Simulation summary

formula & space group & functional & calculated energy band gap [eV] \\
\hline
Ag1 K1 O2 S2 Zn3 & Cm, No. 8 & r2SCAN & 1.35 \\